[r2SCAN+rVV10] (2×1) Si0.5Ge0.5(100) with one hydrogen atom chemisorbed on each atom of the surface dimers, etch step (*Ge)(*Si)(*SiH)GeF + HF(g) + H2O(g) → (*Si)(*SiH)GeF2 + *GeH + H2O(g) (HF breaking the Ge-Ge back bond, with H2O as the proton's relay), at the Ge initially bonded to F (1.77 Å), Si (2.40 Å), Si (2.47 Å) and Ge (2.44 Å), breaking its 2.44 Å bond, 1.22 nm² cell (remark: not checked against measurements; one random arrangement of the alloy): co-adsorption energy of both molecules before reaction (negative if bound) = -1.08 eV, reaction energy (from the separated reactants to the separated products) = 0.10 eV, reaction energy (from the separated reactants to the adsorbed products, before desorption) = -0.31 eV, desorption energy of the gaseous product = 0.40 eV
[RPBE//r2SCAN+rVV10] (0001) surface of β-Si3N4 terminated by NH2 (6.0 nm⁻²) and NH (6.0 nm⁻²), etch step (*N)2(*NH)ZrF + HF(g) + H2O(g) → (*N)2ZrF2···*NH2 + H2O(g) (HF adding across the Zr-N back bond (to *NH), with H2O as the proton's relay; Zr in place of the reacting Si atom; the site also has a dative bond to *NH), computational cell spanning 1.50 nm² in the surface plane (remark: not checked against measurements; a proton is already shared or passed in the adsorbed state): co-adsorption energy of both molecules before reaction (negative if bound) = -0.72 eV
[RPBE//r2SCAN+rVV10] amorphous SiO2 with 4.1 OH per nm², etch step (*O)2SiF2 + H2O(g) + H2O(g) → (*O)SiF2(OH) + *OH + H2O(g) (H2O breaking the Si-O back bond, with a second H2O as the proton's relay; once the site has reacted with 1 HF), at the Si that starts bonded to F at 1.57, F at 1.58, O at 1.60 and O at 1.61 Å, whose 1.61 Å bond breaks, 1.45 nm² cell (remark: not checked against measurements; one patch of a glass that a learned potential made; one site of one small amorphous model; the surface is metastable, as it has a lower form): co-adsorption energy of both molecules before reaction (negative if bound) = -0.53 eV
[rev-vdW-DF2//r2SCAN+rVV10] (2×1)-reconstructed Ge(100) surface with each dimer atom capped by a single H, etch step (*Ge)2(*GeH)GeF + HF(g) + H2O(g) → (*Ge)2GeF2 + *GeH2 + H2O(g) (HF breaking the Ge-Ge dimer bond, with H2O as the proton's relay), computational cell spanning 1.28 nm² in the surface plane (remark: not checked against measurements): co-adsorption energy of both molecules before reaction (negative if bound) = -1.01 eV
[r2SCAN+rVV10] GaN(10-10) with coadsorbed NH2 (one on each surface Ga) and H (one on each surface N), etch step *Ga + *NH2 + HF(g) + H2O(g) → *Ga-F + H2O(g) + NH3(g) (HF turning NH2 into NH3, with H2O as the proton's relay), computational cell spanning 0.99 nm² in the surface plane (remark: not checked against measurements): co-adsorption energy of both molecules before reaction (negative if bound) = -1.56 eV, reaction energy (from the separated reactants to the separated products) = -0.78 eV, reaction energy (from the separated reactants to the separated products, at the best site found) = -0.94 eV, reaction energy (from the separated reactants to the adsorbed products, before desorption) = -1.44 eV
[r2SCAN+rVV10] OH-functionalized amorphous Ta2O5 at 4.7 OH/nm², etch step *Ta + *OH + HF(g) + NH3(g) → *Ta-F + H2O(g) + NH3(g) (HF turning OH into H2O, with NH3 as the proton's relay), at a site with one Ta that starts bonded to O at 1.88, O at 1.89, O at 1.90, O at 1.91 and O at 2.05 Å, 1.27 nm² cell (remark: not checked against measurements; one patch of a glass that a learned potential made; the surface is metastable, as it has a lower form): co-adsorption energy of both molecules before reaction (negative if bound) = -1.64 eV, reaction energy (from the separated reactants to the separated products) = -0.41 eV, reaction energy (from the separated reactants to the separated products, at the best site found) = -0.57 eV, reaction energy (from the separated reactants to the adsorbed products, before desorption) = -2.05 eV